Compound; Case; Functional; Remark; Total electron-impact ionization cross section at 70 eV [Å²]; Total electron-impact ionization cross section at 100 eV [Å²]; Total electron-impact ionization cross section at 200 eV [Å²]; Total electron-impact ionization cross section at 500 eV [Å²]; Total electron-impact ionization cross section at 1000 eV [Å²]
gaseous GaCl(OiPr); name: chloro(isopropoxo)gallium; binary-encounter-Bethe (BEB) theory on G0W0 levels//ωB97X-D3(BJ); not checked against measurements; 16.7; 16.3; 13.2; 8.05; 4.99
gaseous Al(OSiH3); name: (siloxo)aluminium; binary-encounter-Bethe (BEB) theory on G0W0 levels//ωB97X-D3(BJ); not checked against measurements; 9.18; 8.65; 6.58; 3.74; 2.24
gaseous InMe2(tBu); name: (tert-butyl)dimethylindium; binary-encounter-Bethe (BEB) theory on G0W0 levels//ωB97X-D3(BJ); not checked against measurements; 23.6; 22.8; 18.0; 10.6; 6.47
gaseous SiBr(OMe); name: bromo(methoxo)silicon; binary-encounter-Bethe (BEB) theory on G0W0 levels//ωB97X-D3(BJ); not checked against measurements; 12.3; 11.7; 9.04; 5.19; 3.12